First-principles data

We ran rev-vdW-DF2 on a pseudomorphic Ni film on Co(0001) (remark: the same calculation in r2SCAN+rVV10 missed its lab check on wetting; the program warned about an electronic state) and found that its average energy per atom to desorb the whole first monolayer as free atoms is 5.00 eV.
When pseudomorphic Nb on Pd(100) is calculated with rev-vdW-DF2 (remark: the same calculation in r2SCAN+rVV10 missed its lab check on wetting; the program warned about an electronic state), the average energy per atom to desorb the whole first monolayer as free atoms is 7.27 eV.